Calculated properties

[r²SCAN] tetragonal TaO(PO4): ρ = 5.84 g cm⁻³, energy relative to competing phases = 20 meV per atom, cohesive energy Ec = 6.44 eV/atom
[r²SCAN] Ca3CuH8 (P4/mmm): ρ = 2.58 g cm⁻³, energy relative to competing phases = 26 meV per atom, cohesive energy Ec = 2.88 eV/atom, density of states at the Fermi level = 0.09 per eV per atom
[r²SCAN] TlCl (Pm-3m): ρ = 7.04 g cm⁻³, energy relative to competing phases = -187 meV per atom, cohesive energy Ec = 2.87 eV/atom; vs lab value: density = 7004 kg/m³ (303 K), cohesive energy = 2.6 eV per atom
[r²SCAN] orthorhombic Ca3Zr2TiO9 (Pnma): ρ = 4.44 g cm⁻³, energy relative to competing phases = 15 meV per atom, cohesive energy Ec = 6.72 eV/atom